Simulation summary

Fe$_2$Co$_3$Si (Cmmm) by r2SCAN -> volume 11.2 Å³/atom
K$_2$SmF$_5$ (Pnma) by r2SCAN -> mass density 4.08 g/cm³, decomposition energy ΔE$_d$ (compound minus competing phases) 9 meV/atom
K2Ti2O5 (C2/m) by HSE06 -> computed band gap 5.18 eV
MnGa$_2$O$_4$ (Fd$\bar{3}$m) by HSE06, of the electrons alone, at long wavelengths -> n 1.930, birefringence Δn 0.000
Ti$_8$V$_{15}$O$_{52}$(PO$_4$) (R3) by HSE06 -> computed band gap 3.46 eV
Cd3ZnTe4 (I-42m) by r2SCAN -> formation energy per atom -0.56 eV per atom
CuPt-ordered GaAs$_{0.5}$P$_{0.5}$ (R3m) by r2SCAN -> optical dielectric constant calculated with r2SCAN 10.33
RbV$_3$O$_8$ (P2$_1$/m) by r2SCAN -> mass density 3.66 g/cm³, decomposition energy ΔE$_d$ (compound minus competing phases) -8 meV/atom, cohesive energy (E$_{coh}$) 5.65 eV per atom
TaGe (Cmcm) by r2SCAN -> formation energy per atom -0.06 eV per atom
Ga4SnSb2Se (I-42m), (110) surface by r²SCAN+rVV10 -> surface energy per unit area 0.65 J m⁻²
HfTaC2 (R-3m), (01-18) surface by r2SCAN -> workfunction 3.43 eV
ordered Ga$_{0.5}$Al$_{0.5}$Te (P$\bar{6}$m2) by HSE06 -> computed direct gap E$_g$^dir 2.11 eV, computed E$_g$ (with SOC) 1.60 eV, mass density 4.34 g/cm³, decomposition energy ΔE$_d$ (compound minus competing phases) 15 meV/atom
RhTe (P63/mmc), (11-20) surface by r²SCAN+rVV10 -> workfunction 4.66 eV
Fe$_3$Ni$_2$N (P4$_1$32) by r²SCAN+rVV10 -> largest atomic magnetic moment 2.58 Bohr magnetons, saturation magnetisation μ_0M_s 1.81 T, Fermi-level spin polarization magnitude 85 %, energy change from FM to the most stable non-FM ordering 109 meV per magnetic atom
La$_2$O$_2$Te (I4/mmm) by HSE06+D3 -> computed direct gap E$_g$^dir 3.09 eV, computed E$_g$ (with SOC) 2.66 eV, mass density 6.84 g/cm³, decomposition energy ΔE$_d$ (compound minus competing phases) -216 meV/atom
HoPd5Si (P4/mmm) by r2SCAN -> formation energy per atom -0.87 eV per atom
ThFe$_2$SiC (Cmcm) by PBEsol -> mass density 9.32 g/cm³, decomposition energy ΔE$_d$ (compound minus competing phases) -18 meV/atom, N(E$_F$) 0.58 per eV per atom
Sr$_2$Ni (Pnma) by r2SCAN (remark: the magnetic order is undecided) -> magnetic moment per atom 0.00 Bohr magnetons per atom
ReGaGe(110) surface (I4mm), slab: large by r2SCAN -> meta-GGA (r2SCAN) adsorption energy for *H -0.889 eV
HgBiAs (P3m1), Ne interstitial (Ne$_\text{i}$) by r²SCAN+rVV10 -> relaxation volume Ω$_{rel}$ of an interstitial neon atom 78.1 Å^3, net cell magnetic moment change ΔM for one added Ne atom 0.00 Bohr magnetons
Zr3Ru4In (R-3m), (11-20) surface by PET-MAD, on structures that it relaxed and DFT didn't (remark: on (11−20), with the saddle 0.68 eV below the gas) -> H$_2$O dissociation barrier starting from the gas-phase molecule, with energies and relaxed structures from a machine-learned interatomic potential 0.00 eV
Hg$_2$SiO$_4$ (Pnma) by r2SCAN -> formation energy per atom -1.42 eV per atom
LaIrAs (I41md) by r2SCAN -> magnetic moment per atom 0.00 Bohr magnetons per atom
In$_3$Al$_8$Sb$_{12}$As (P1) by HSEsol -> formation energy per atom -0.17 eV per atom